Calculated properties

With r2SCAN+rVV10, we obtain for C₅H₇N₃O₂S [No. 14] a NN C–H separation of 1.08 Å, a NN O–N separation of 1.24 Å, a NN C–N separation of 1.34 Å, a NN C–C separation of 1.38 Å and a NN C–S separation of 1.73 Å.
Calculations on CrKP₂SeS₆ [No. 5] with r2SCAN+rVV10 yield a total magnetic moment per atom of 0.00 Bohr magnetons per atom.
Calculations on CaY5 [Amm2] with DFT-r2SCAN yield a C11 of 67.5 GPa, a C12 of 15.1 GPa, a C13 of 15.3 GPa, a C22 of 75.8 GPa, a C23 of 26.5 GPa and a C33 of 73.5 GPa.
With DFT-r2SCAN, we obtain for ZnAg₄Sr₅ [No. 123] a lightness in the CIE L*a*b* color space of 72, a redness (a*) of 0.00, a CIELAB b* of -8 and a CIELAB chroma C* of 8.
With DFT-r2SCAN, we obtain for CaLa3Ru [Pmmm] a Ru quadrupolar coupling magnitude of 7.36 MHz and a position of the highest-frequency peak in the ruthenium NQR spectrum of 2.02 MHz.
Calculations on RbTl2VCl5 [Immm] with DFT-HSE06 yield a largest sphere-integrated V moment magnitude of 2.45 μ_B.
Calculations on Zn₉Rh₂Sr₃ [No. 71] with DFT-r2SCAN yield a theoretical Eg of 0.00 eV.
With DFT-r2SCAN, we obtain for PdZrSi [No. 11] a worst-axis ρ0λ of 66.6 ×10⁻¹⁶ Ω m².